DFT results

* clean (110) surface of RuAl, C atom (in C2CoNO3; bonded to O and Co, and to 2 Ru and Al of the surface) of reacted Co(CO)3(NO) (split into C2CoNO3 (on Al and Ru) and CO (on Ru)), coverage 1.00 × 10¹⁴ cm⁻²: RPBE ΔSCF on r2SCAN+rVV10 geometries (remark: not checked against measurements; other products may be lower) C 1s BE shift (adsorbate-free surface WF added, ref. C bound to O and Co in Co(CO)3(NO) gas) -3.65 eV